First-principles data

Hf2Ni2InSb (I-42d) by r²SCAN shifted to the HSE06 gap -> long-wavelength refractive index 4.54, high-frequency dielectric constant 20.6, 589 nm refractive index 4.40, birefringence Δn at long wavelengths 0.003, double refraction for 589 nm light 0.211, direct absorption onset at α = 1 μm⁻¹ 0.74 eV